Computed values

rhombohedral Na2TaNO6 (R32) by HSE06@PBE → calculated E_g^dir 3.542 eV
rock-salt BaSe (Fm-3m), +2.4% uniaxial strain along [111] by GW (G₀W₀@PBE) → calculated E_g^dir 3.293 eV [expt.: unstrained BaSe (NaCl type, Fm-3m): smallest direct gap = 3.66 eV (single crystal, 2 K, direct gap at X point)]
tetragonal InAl2P3 (I-4m2), on the lattice of InAl2As3 by HSE06@PBE → calculated E_g^dir 2.291 eV
MgCdZnO3 (P21), -3% biaxial strain in the (001) plane by r²SCAN → calculated E_g^dir 1.367 eV